Computed values

PBEsol gives an antifluorite Mg₂Pb(111) slab (t_film = 8.0 Å) a calculated energy band gap of 0.2 eV. SevenNet-l3i5 (machine-learned potential) predicts that BiSb₃S₃Te₃ [Cm, No. 8] (remark: doubtful: it includes the strain energy of another functional's geometry) has an enthalpy of formation of -0.2 eV atom⁻¹.